First-principles data

Q: What does PBEsol+DMFT at 600 K with a fixed double counting give for lanthanum cobalt phosphide oxide (space group #129) (double counting: fixed, kelvin: 600)?
A: The magnetic ions' share of the states at the poorer edge of the gap by DMFT, taken as 0 if there is no gap or a wide band sets it is 0.0 %.

Task: estimate the HSE result for TlPbLaSe6 (space group #97).
Answer: computed least direct gap 1.85 eV

Q: What does r²SCAN give for La2Co9Ni8 (space group #166)?
A: The magnetic moment is 1.00 μB/atom.

Q: What does GGA-PBE give for Al5C3N (space group #194)?
A: The magnetic moment is 0.00 μB/atom.

Task: estimate the r2SCAN+rVV10 result for Na2Ga3 (space group #139).
Answer: formation energy -0.15 eV/atom

Task: estimate the r2SCAN+U+rVV10 result for RbNiWCl6 (space group #149).
Answer: formation energy -1.33 eV/atom

Task: estimate the r2SCAN+D4 result for (C4N2Cl4)(Cl2) (space group #2).
Answer: formation energy -0.06 eV/atom

Experiment gives Sr(OH)2(H2O) (Pmc21) a formation enthalpy of -1.639 eV/atom (298 K).
Task: estimate the DFT-LDA result for Sr(OH)2·H2O (space group #6) (compare: structure).
Answer: volume in LDA 8.73 Å³ per atom and formation energy in LDA -1.795 eV per atom